First-principles data

B2 LiMg | PBE (remark: doubtful: it includes the strain energy of another functional's geometry) | enthalpy of formation -0.1 eV per atom
Cs2PtCl3F3 (Fmm2), neutral Cl-on-Pt antisite, 36-atom cell | r²SCAN (remark: doubtful: the cell's symmetry or starting geometry may have kept it from a lower structure) | largest on-site spin moment 0.350 μB
monoclinic BiSb3SeTe5 (Cm) | PBE+D3 | theoretical gap between the highest occupied and lowest unoccupied levels 0.026 eV
tetragonal GaLi2PTe (P4/mmm), (110) facet, 5.0 Å film | r2SCAN+D3(BJ) (remark: doubtful) | N(E) within ~0.2 eV of EF 0.479 states/eV per atom
strontium dichloride (SrCl2), (010)-oriented film, about 13 Å thick, with Br for the outermost Cl | HSE06 | theoretical band gap 5.8 eV
β-tin Si (I41/amd), neutral Si vacancy, 32-atom cell | PBE+D3(BJ) | N(E) within ~0.4 eV of EF 0.345 states/eV per atom
monoclinic AgNa4Cl5 (C2/m), S_{Cl} center (site 3 of 3), 1 in 15 | r²SCAN | unit cell dimension a 6.785 Å | unit-cell edge length b 19.71 Å | unit-cell parameter c 3.962 Å | mean dopant-site bond length (CN = 6) 2.684 Å | ΔV/V (per-atom volumes) -0.693 %
orthorhombic ordered Si3.5Ge1.5C2 (Imm2) | PET-OMAD-S (machine-learned potential) | bulk modulus K 133 GPa